DFT results

| formula | symmetry | case | functional | remark | result |
|---|---|---|---|---|---|
| CrTaF6(001) surface | I4/mmm, no. 139 | outermost layer F, subsurface CrTaF4 | r²SCAN | - | surface energy γ 0.11 J/m² |
| ZnAl2Te4 | I-4 | Te vacancy | r2SCAN+rVV10 with HSE06 band edges | further charges may be stable | transition level ε(2+/0) measured from the VBM 0.56 eV; transition level ε(2+/0) measured down from the CBM 1.88 eV; transition level ε(0/2-) measured from the VBM 1.67 eV; transition level ε(0/2-) measured down from the CBM 0.78 eV |
| Dy3AgGeS7 | P63, no. 173 | vacant dysprosium site (Va_Dy), at the allowed chemical potentials that minimize its formation energy | r2SCAN with HSE06 band edges | further charges may be stable | formation energy E_f of the defect with charge +3 for a Fermi level at the top of the valence band 1.56 eV; formation energy E_f of the defect with charge +1 for a Fermi level at the top of the valence band 1.85 eV; formation energy E_f of the defect with charge -1 for a Fermi level at the top of the valence band 3.15 eV; formation energy E_f of the defect with charge -2 for a Fermi level at the top of the valence band 4.03 eV; formation energy E_f of the defect with charge -3 for a Fermi level at the top of the valence band 5.15 eV |
| MgRuSn4(110) surface | I4/mcm, no. 140 | outermost layer Sn, subsurface MgRu and, on the other side, outermost layer 2 Sn, subsurface Sn | r²SCAN | - | average surface energy 0.72 J/m²; azimuthally averaged mean surface stress (tensile > 0) 2.0 N/m |
| CuNbO3 | C2/m, no. 12 | oxygen-site nitrogen (N_O), 4i position, fractional coordinates 0.13, 0, 0.44 | r2SCAN with HSE06 band edges | further charges may be stable | acceptor ionization energy (0/-) 0.48 eV; transition level ε(0/-) measured down from the CBM 1.72 eV |
| NiSb2F12(001) surface | P-1, no. 2 | outermost layer F, subsurface F, F and Sb | r2SCAN+U+rVV10 | - | work of cleavage 18.9 meV Å⁻²; mean of the two principal surface stresses (tension positive) 0.0 N/m |
| Ca2BiVO6 | Cmc21, no. 36 | calcium-on-bismuth antisite (Ca_Bi) | r2SCAN with HSE06 band edges | further charges may be stable | acceptor ionization energy (0/-) 1.07 eV; transition level ε(0/-) measured down from the CBM 3.13 eV |
| Zr0.75Ta0.25Ir3 | Pm-3m, no. 221 | random substitutional alloy | r²SCAN | - | enthalpy of mixing -7.4 meV per atom; enthalpic interaction parameter -0.158 eV per shared site; calculated density 18.73 g/cm^3; relative excess volume V^E/V_Vegard 0.0 % |
| Lu1.792In0.208O3 | Ia-3, no. 206 | random substitutional alloy | r²SCAN | - | average In–O bond length 2.21 Å; average Lu–O bond length 2.23 Å |
| GaS0.5Te0.5 | P63/mmc, no. 194 | random substitutional alloy | r2SCAN+rVV10 | - | average Ga–Te bond length 2.64 Å; average Ga–S bond length 2.36 Å |
| TaZn2(10-10) surface | P63/mmc, no. 194 | outermost layer half a plane of Zn, subsurface 2 Zn and Ta2Zn | r²SCAN | - | Δz of surface Zn (positive away from the slab center) -0.29 Å |
| BaSi2P2 | P42mc, no. 105 | vacant barium site (Va_Ba), 2a site, fractional coordinates 0, 0, 0, growth limit where the defect forms most readily | r2SCAN with HSE06 band edges | further charges may be stable | defect formation energy with EF halfway between the VBM and CBM 0.47 eV |